Relaxed structures from a DFT study of AlMe2(OiPr) adsorbed on aminated monoclinic HfO2(001), with 3.8 bridging NH2 and 3.8 bridging OH per nm²

They can include metastable forms and reference structures, such as a clean host or a free molecule. Learned potentials proposed many of the starting structures, and made any amorphous part.

A slab (AlC5H37Hf32N8O65), relaxed in r2SCAN+rVV10 with the first 40 atoms held:
148
Lattice="10.179 0 0 0 10.3684 0 0 0 36" pbc="T T F"
H 4.284 1.05 5.001
H 9.373 1.047 5
H 4.287 6.232 5
H 9.374 6.232 5.001
H 3.098 2.048 5.49
H 8.188 2.046 5.488
H 3.101 7.231 5.486
H 8.187 7.23 5.488
N 3.767 1.36 5.815
N 8.857 1.359 5.814
N 3.769 6.543 5.813
N 8.856 6.543 5.814
O 4.429 3.962 6.258
O 9.518 3.962 6.258
O 4.428 9.146 6.258
O 9.518 9.146 6.258
H 0.518 0.019 6.366
H 5.608 0.019 6.365
H 0.519 5.203 6.365
H 5.607 5.203 6.369
O 1.145 0.739 6.639
O 6.234 0.739 6.64
O 1.146 5.925 6.638
O 6.234 5.923 6.642
Hf 2.993 4.974 7.156
Hf 8.082 4.974 7.157
Hf 2.992 10.159 7.157
Hf 8.082 10.158 7.157
Hf 5.071 2.413 7.383
Hf 10.161 2.412 7.382
Hf 5.071 7.597 7.383
Hf 10.16 7.596 7.383
O 1.775 3.385 7.637
O 6.864 3.384 7.637
O 1.775 8.568 7.637
O 6.864 8.569 7.637
O 3.574 1.24 8.471
O 8.664 1.239 8.471
O 3.574 6.424 8.47
O 8.663 6.423 8.471
O 4.043 3.898 8.772
O 9.126 3.899 8.778
O 4.038 9.08 8.77
O 9.129 9.08 8.769
O 0.782 1.693 9.328
O 5.868 1.694 9.328
O 0.776 6.877 9.332
O 5.874 6.875 9.333
Hf 2.465 2.778 9.653
Hf 7.548 2.782 9.659
Hf 2.464 7.957 9.651
Hf 7.56 7.957 9.659
Hf 4.694 0.221 10.103
Hf 9.787 0.222 10.105
Hf 4.713 5.401 10.114
Hf 9.783 5.407 10.117
O 1.32 4.308 10.355
O 6.423 4.309 10.381
O 1.32 9.486 10.36
O 6.41 9.482 10.354
O 3.125 1.332 11.043
O 8.215 1.335 11.036
O 3.135 6.515 11.043
O 8.205 6.515 11.085
O 3.628 3.836 11.318
O 8.717 3.847 11.339
O 3.617 9.022 11.32
O 8.716 9.01 11.316
O 0.327 0.861 12.015
O 5.429 0.859 11.999
O 0.336 6.045 12.019
O 5.432 6.044 12.034
Hf 7.155 10.139 12.238
Hf 2.057 4.943 12.256
Hf 7.165 4.955 12.311
Hf 2.044 10.129 12.26
Hf 4.292 2.392 12.704
Hf 9.384 2.423 12.719
Hf 4.269 7.578 12.704
Hf 9.367 7.569 12.745
O 0.923 3.436 13
O 6.013 3.434 12.997
O 0.878 8.644 13.027
O 5.964 8.661 13.024
O 2.709 1.268 13.599
O 7.812 1.283 13.583
O 2.694 6.454 13.597
O 7.777 6.466 13.725
O 3.198 3.931 13.879
O 8.318 3.976 13.936
O 3.177 9.116 13.889
O 8.26 9.132 13.851
O 4.963 1.794 14.719
O 10.061 1.818 14.746
O 4.931 7.012 14.733
O 10.041 7.008 14.758
Hf 6.783 2.725 14.938
Hf 6.718 7.977 14.936
Hf 1.696 2.734 14.96
Hf 1.678 7.937 14.982
Hf 3.756 0.2 15.214
Hf 8.855 0.201 15.181
Hf 3.746 5.386 15.201
Hf 8.854 5.428 15.4
O 0.531 4.435 15.614
O 5.593 4.405 15.599
O 0.539 9.636 15.683
O 5.62 9.636 15.693
H 1.151 5.152 15.915
H 6.176 5.115 15.971
H 1.16 10.355 15.978
H 6.26 10.362 15.967
O 2.325 1.21 16.129
O 7.39 1.153 16.092
O 2.313 6.398 16.118
O 7.17 6.402 16.264
N 8.113 8.953 16.449
N 8.036 3.7 16.504
N 2.986 3.811 16.536
N 2.993 8.992 16.549
H 8.781 3.038 16.696
H 8.851 8.317 16.738
H 3.661 3.122 16.848
H 3.655 8.298 16.876
H 7.642 9.245 17.296
H 7.558 3.833 17.389
H 2.468 4.092 17.361
H 2.489 9.316 17.367
O 9.241 6.086 17.546
H 1.012 5.548 17.834
Al 7.504 6.382 18.068
H 5.737 4.401 18.236
H 0.729 7.991 18.175
C 0.182 5.924 18.433
C 6.428 4.927 18.904
C 0.595 7.275 18.989
H 6.269 8.446 18.995
H 9.737 3.964 19.099
C 7.233 7.967 19.217
H 7.987 8.757 19.214
H 7.008 4.154 19.421
C 10.039 4.922 19.526
H 1.542 7.189 19.526
H 5.806 5.391 19.678
H 10.019 7.666 19.675
H 0.734 4.759 20.159
H 9.228 5.285 20.165
H 7.148 7.623 20.255

A slab (AlC5H37Hf32N8O65), relaxed in r2SCAN+rVV10 with the first 40 atoms held:
148
Lattice="10.179 0 0 0 10.3684 0 0 0 36" pbc="T T F"
H 4.284 1.05 5.001
H 9.373 1.047 5
H 4.287 6.232 5
H 9.374 6.232 5.001
H 3.098 2.048 5.49
H 8.188 2.046 5.488
H 3.101 7.231 5.486
H 8.187 7.23 5.488
N 3.767 1.36 5.815
N 8.857 1.359 5.814
N 3.769 6.543 5.813
N 8.856 6.543 5.814
O 4.429 3.962 6.258
O 9.518 3.962 6.258
O 4.428 9.146 6.258
O 9.518 9.146 6.258
H 0.518 0.019 6.366
H 5.608 0.019 6.365
H 0.519 5.203 6.365
H 5.607 5.203 6.369
O 1.145 0.739 6.639
O 6.234 0.739 6.64
O 1.146 5.925 6.638
O 6.234 5.923 6.642
Hf 2.993 4.974 7.156
Hf 8.082 4.974 7.157
Hf 2.992 10.159 7.157
Hf 8.082 10.158 7.157
Hf 5.071 2.413 7.383
Hf 10.161 2.412 7.382
Hf 5.071 7.597 7.383
Hf 10.16 7.596 7.383
O 1.775 3.385 7.637
O 6.864 3.384 7.637
O 1.775 8.568 7.637
O 6.864 8.569 7.637
O 3.574 1.24 8.471
O 8.664 1.239 8.471
O 3.574 6.424 8.47
O 8.663 6.423 8.471
O 4.038 3.9 8.774
O 9.129 3.897 8.775
O 4.037 9.081 8.774
O 9.128 9.079 8.773
O 0.785 1.686 9.318
O 5.871 1.693 9.331
O 0.786 6.867 9.325
O 5.868 6.878 9.333
Hf 2.463 2.777 9.654
Hf 7.553 2.778 9.659
Hf 2.465 7.958 9.658
Hf 7.554 7.96 9.657
Hf 4.699 0.221 10.107
Hf 9.786 0.225 10.105
Hf 4.698 5.407 10.115
Hf 9.786 5.406 10.112
O 1.314 4.293 10.381
O 6.411 4.307 10.366
O 1.316 9.476 10.368
O 6.413 9.485 10.365
O 3.131 1.332 11.035
O 8.216 1.33 11.046
O 8.217 6.518 11.047
O 3.122 6.518 11.067
O 3.621 3.841 11.325
O 8.713 3.841 11.333
O 3.625 9.018 11.331
O 8.716 9.023 11.332
O 0.354 0.886 11.989
O 5.423 0.859 12.016
O 5.422 6.046 12.027
O 0.346 6.068 12.01
Hf 2.055 4.957 12.274
Hf 7.151 4.952 12.273
Hf 2.06 10.139 12.257
Hf 7.141 10.128 12.269
Hf 4.296 2.41 12.707
Hf 9.375 2.391 12.723
Hf 4.281 7.582 12.739
Hf 9.374 7.586 12.723
O 5.999 3.455 13.015
O 5.978 8.637 13.027
O 0.886 8.667 13.049
O 0.874 3.497 13.052
O 2.721 1.284 13.586
O 7.786 1.274 13.607
O 7.813 6.457 13.614
O 2.678 6.467 13.673
O 8.282 3.938 13.912
O 3.198 3.957 13.881
O 3.181 9.13 13.893
O 8.272 9.118 13.898
O 10.068 1.758 14.691
O 4.961 1.842 14.753
O 4.946 7.005 14.767
O 10.072 6.993 14.762
Hf 1.677 2.757 14.963
Hf 6.771 2.766 14.984
Hf 6.769 7.934 14.989
Hf 1.664 7.985 14.985
Hf 3.758 0.232 15.203
Hf 8.834 0.209 15.222
Hf 3.737 5.386 15.245
Hf 8.864 5.383 15.243
O 5.603 4.48 15.633
O 0.465 4.309 15.724
O 0.532 9.652 15.673
O 5.624 9.65 15.664
H 6.226 5.198 15.931
H 1.155 0.011 15.964
H 6.24 10.36 15.981
O 2.299 1.213 16.109
O 7.421 1.245 16.14
O 7.408 6.4 16.123
O 2.341 6.471 16.262
N 3.026 3.776 16.513
N 3.014 9.045 16.538
N 8.014 3.853 16.586
N 8.064 8.999 16.555
H 0.7 4.543 16.684
H 3.735 3.095 16.76
H 3.727 8.394 16.847
H 8.723 8.308 16.894
H 8.624 3.138 16.96
H 2.498 3.976 17.36
H 7.46 4.199 17.362
H 7.55 9.316 17.369
H 2.523 9.359 17.368
H 0.431 8.627 17.886
H 0.097 2.524 18.025
O 1.053 4.968 18.14
Al 2.009 6.486 18.071
H 4.479 7.151 18.63
H 4.307 5.404 18.665
C 0.829 7.968 18.662
C 3.794 6.341 18.915
C 0.442 2.822 19.018
H 1.476 2.482 19.118
C 0.36 4.33 19.204
H 9.483 4.639 19.157
H 10.138 7.569 19.199
H 1.349 8.623 19.373
H 10.011 2.302 19.759
H 3.74 6.376 20.008
H 1.979 4.443 20.622
C 0.93 4.741 20.552
H 0.866 5.821 20.695
H 0.381 4.26 21.364
